Calculated properties

1. hexagonal Ge1 Pd3 Si2 Y3 [P-62m]: LAK D(E) averaged from about 0.4 eV below to about 0.4 eV above E_F 0.489 states/eV per atom
2. trigonal Hf1 Pt4 Se10 [P-3m1], neutral native selenium interstitial, 45-atom cell, from the pure elements: rVV10 formation energy E_f 1.40 eV
3. trigonal C1 In1 Mn1 Mo1 [P-3m1], vanadium-for-manganese substitution, 1 in 8: r2SCAN+rVV10 D(E) averaged from about 0.4 eV below to about 0.4 eV above E_F 0.431 states/eV per atom, spin polarisation in the vicinity of the Fermi level -8.24 %, net spin magnetic moment per cell 20.68 μB, largest single-site spin moment (m_max) 2.993 μB
4. rhombohedral Rh2 Sr1 Zn1 (10-10) surface [R-3m], 7.6 Å film: r2SCAN+D3(BJ)-ATM E_surf 1.56 J/m²
5. orthorhombic Cl1 Cs1 O2 (100) surface [Cmcm], 6.5 Å film: DFT-HSE06 conduction band minimum below the vacuum level 1.34 eV
6. Ir2CuZn [P4mm], (110) surface, 7.7 Å film: DFT (LDA) D(E) averaged from about 0.2 eV below to about 0.2 eV above E_F 0.728 states/eV per atom
7. rhombohedral Al3 As5 In3 P1 [R3], neutral indium monovacancy, 24-atom cell: DFT-r2SCAN mean outward NN displacement Δr around the defect -0.217 Å, maximum change in position of a host atom 0.376 Å
8. monoclinic Ni3 Sc2 Sn2 [Cm]: DFT-PBEsol D(E) averaged from about 0.4 eV below to about 0.4 eV above E_F 0.662 states/eV per atom
9. rhombohedral Ir3 Ni1 Zr2 [R-3m]: PET-OMat-S (machine-learned potential) elastic Debye temperature θ_D 345.1 K
10. monoclinic Ba2 Sn1 Te3 (001) surface [C2/c], 4.5 Å film: DFT-HSE06 calculated smallest valence-to-conduction band gap at the same k-point 1.444 eV
11. monoclinic Co1 Ta1 Te2 [P2_1/c], nanosheet, 2 layers: r2SCAN+D3(BJ) work function 4.49 eV
12. tetragonal As1 In3 P1 Sb1 [P-4m2], neutral phosphorus monovacancy (site 1 of 2), 24-atom cell: DFT-HSE06 (remark: doubtful) net spin magnetic moment per cell 0.000 μB, largest single-site spin moment (m_max) 0.000 μB
13. orthorhombic Ca1 Y1 Zn4 [Immm]: DFT-r2SCAN lattice constant a 4.426 Å, b lattice parameter 7.276 Å, c lattice constant 7.659 Å, density 5.259 g/cm3, ⟨d_NN⟩ 2.732 Å, shortest interatomic distance d_min 2.556 Å
14. orthorhombic Au2 K2 Te4 Zr1 [C222]: DFT-PBEsol atomic volume 31.5 Å3/atom
15. rhombohedral SiC (carborundum) [R3m]: rVV10 lattice constant a 3.103 Å, c lattice constant 10.37 Å, density 2.311 g/cm3, ⟨d_NN⟩ 1.792 Å, average spacing between neighboring layers 3.456 Å; vs experiment: SiC (2H wurtzite, P63mc): density 3.2 g/cm³ (single crystal, X-ray density, X-ray diffraction)
16. D024 TiPd3 [P63/mmc]: DFT-r2SCAN lattice constant a 5.506 Å, c lattice constant 8.990 Å; vs experiment: a = 5.49 Å (hP16)